{"formula": "CHOH on ethylbenzene-modified Ru(0001) (1.3 ethylbenzene molecules nm⁻²)", "case": "1.59 nm² cell, PhEt: ethylbenzene", "xc": "optB88-vdW//rev-vdW-DF2", "remark": "the same calculation in rev-vdW-DF2 missed its lab check on clean surfaces; an adsorbed state may be short-lived; the clean surface's cell may differ in width", "change in E_ads with respect to the pristine surface (positive = less strongly bound) [eV]": 0.18}
{"formula": "Mo(CH2CHCH2)Cp(CO)2 adsorbed on Mo(110) precovered with 1.7 CH2CHCH2 per nm²", "case": "1.75 nm² cell", "xc": "RPBE//rev-vdW-DF2", "remark": "the same calculation in rev-vdW-DF2 missed its lab check on clean surfaces; an adsorbed state may be short-lived; it may split as it lands", "change in E_ads with respect to the pristine surface (positive = less strongly bound) [eV]": 0.60}
{"formula": "HCOOH on Rh(111) in the presence of preadsorbed Cp (1.9 × 10¹⁴ cm⁻²)", "case": "1.57 nm² cell", "xc": "rev-vdW-DF2", "remark": "this method missed its lab check on clean surfaces; an adsorbed state may be short-lived; the clean surface's cell may differ in width", "change in E_ads with respect to the pristine surface (positive = less strongly bound) [eV]": 0.08}
{"formula": "Ni(cyclo[CCHCHCHCH]) adsorbed on Al/Ni-terminated NiAl(110) precovered with 1.8 Ni(Cp) per nm²", "case": "1.64 nm² cell", "xc": "rev-vdW-DF2", "remark": "this method missed its lab check on clean surfaces; the clean surface's cell may differ in width", "change in E_ads with respect to the pristine surface (positive = less strongly bound) [eV]": -0.01}